With DFT (PBEsol), we obtain for PtNiGeSi in Pmn21 (+2.4% biaxial strain in the (001) plane) an electronic DOS in a window of about ±0.2 eV centered on the Fermi energy of 0.275 states/eV per atom, a strain energy E$_{s}$ of 12.13 meV/atom and a mean in-plane normal stress in the tension-positive convention of 5.428 GPa.
With B3LYP, we obtain for HfSSe in P2/m (+1.5% biaxial strain in the (100) plane) a calculated direct band gap of 1.988 eV.
Calculations on B2 LiAu with DFT (LDA) (remark: without LO-TO splitting) yield a top zone-centre optical mode of 370 1/cm.
Calculations on CuBiBr$_{2}$I$_{2}$ in P2/m (P = 3 GPa) with vdW-DF-C09 yield a calculated band-gap energy of 0.43 eV.